Computed values

ZrAgAl (No. 194), substitutional Zn on the Al site (Zn_Al), 1-in-12 replacement; LDA (remark: doubtful: it includes the strain energy of another functional's geometry); energy of substitution: 0.27 eV
L12-ordered CoPt3, substitutional Pd on the Co site (Pd_Co), 1-in-8 replacement; BEEF-vdW (remark: doubtful: it includes the strain energy of another functional's geometry); energy of substitution: 0.02 eV
HfZr4CN4 (No. 107), substitutional Pb on the Zr site (Pb_Zr) (site 3 of 4), 1-in-20 replacement; r2SCAN+SOC; energy of substitution: 7.24 eV
CdGa4P4S (Cm), Ti substituting for Ga (site 2 of 4), 1 in 12; PBEsol; energy of substitution: 0.54 eV
Cd2AlBiO6 (No. 146), substitutional Ag on the Cd site (Ag_Cd) (site 2 of 2), 1-in-8 replacement; PBEsol; energy of substitution: 2.99 eV
Ni3Bi2Se2 (No. 199), substitutional P on the Se site (P_Se), 1-in-8 replacement; r²SCAN; energy of substitution: 0.38 eV
La2BiO2 (I4/mmm), Sn substituting for Bi, 1 in 5; PBEsol; energy of substitution: 0.64 eV
CsGeBiBr6 (No. 149), substitutional Se on the Br site (Se_Br), 1-in-18 replacement; PBEsol; energy of substitution: 1.81 eV
vysotskite (PdS) (No. 84), substitutional N on the S site (N_S), 1-in-16 replacement; r²SCAN (remark: doubtful); energy of substitution: 3.56 eV
CaTi2O4-type MgAl2O4, substitutional Au on the Mg site (Au_Mg), 1-in-10 replacement; r²SCAN; energy of substitution: 8.47 eV
Nb3Ni5Sb5 (No. 1), substitutional Ti on the Nb site (Ti_Nb) (site 1 of 2), 1-in-6 replacement; MS-B86bl (remark: doubtful: it includes the strain energy of another functional's geometry); energy of substitution: -0.39 eV
NiAg2Cu5 (No. 47), substitutional Pt on the Cu site (Pt_Cu) (next to 2 Ag and 10 Cu), 1-in-20 replacement; LDA (remark: doubtful: it includes the strain energy of another functional's geometry); energy of substitution: -0.72 eV
PbCdSn2Se4 (No. 2), substitutional Sb on the Pb site (Sb_Pb), 1-in-4 replacement; LDA (remark: doubtful: it includes the strain energy of another functional's geometry); energy of substitution: 1.00 eV
TaCr2 (Fd-3m), Sc substituting for Ta, 1 in 8; r²SCAN; energy of substitution: 0.54 eV
Ta3MoN4 (No. 10), substitutional C on the N site (C_N) (next to 1 Mo and 5 Ta), 1-in-16 replacement; PET-MAD-S 1.6 (machine-learned potential); energy of substitution: 0.98 eV
Ta3WS6Te2 (P1), P substituting for S (next to 2 Ta and 1 W), 1 in 24; PET-MAD-S 1.6 (machine-learned potential) (remark: doubtful: it includes the strain energy of another functional's geometry); energy of substitution: 1.89 eV
Y2PtSi3 (No. 191), substitutional Ti on the Y site (Ti_Y) (next to 12 Si), 1-in-8 replacement; optB88-vdW (remark: doubtful: it includes the strain energy of another functional's geometry); energy of substitution: 2.22 eV
WMoSi4C6 (No. 156), substitutional B on the Si site (B_Si) (site 1 of 4), 1-in-16 replacement; r²SCAN; energy of substitution: 1.67 eV
CdCN2 (No. 166), substitutional Zn on the Cd site (Zn_Cd), 1-in-8 replacement; LDA (remark: doubtful: it includes the strain energy of another functional's geometry); energy of substitution: -0.40 eV
K2LiSb (No. 63), substitutional Zn on the Li site (Zn_Li), 1-in-8 replacement; PBEsol (remark: doubtful); energy of substitution: 1.01 eV
CaLa2Ag6 (No. 191), substitutional Zr on the La site (Zr_La), 1-in-6 replacement; rMS-RPBEl (remark: doubtful: it includes the strain energy of another functional's geometry); energy of substitution: 1.29 eV
La3Pd4Zn4 (No. 12), substitutional Pt on the Pd site (Pt_Pd) (next to 3 La and 6 Zn), 1-in-12 replacement; SevenNet-l3i5 (machine-learned potential); energy of substitution: -0.48 eV
CuAu-ordered CuInS2, substitutional Mo on the In site (Mo_In), 1-in-8 replacement; PBEsol; energy of substitution: 1.69 eV
α-PbO2 (No. 60), substitutional Si on the Pb site (Si_Pb), 1-in-8 replacement; r²SCAN; energy of substitution: -4.13 eV